Calculated properties

Q: What does PBEsol+SOC give for Mn substituting for Ir (14-fold site) in Zr3Ir4 (R-3) (1 in 16)?
A: The density of states within about 0.4 eV of the Fermi energy is 0.670 states/eV per atom, the net spin magnetization integrated over the cell is 4.576 μ_B, the highest spin moment of any atom is 3.767 μ_B and the maximum on-site orbital magnetic moment (absolute value) is 0.040 μ_B.

Task: estimate the DFT (r2SCAN) result for NbFeIrNi (Pmmm, #47).
Answer: density of states within about 0.4 eV of the Fermi energy 0.471 states/eV per atom, spin polarisation near the Fermi level -42.57 % and highest spin moment of any atom 2.459 μ_B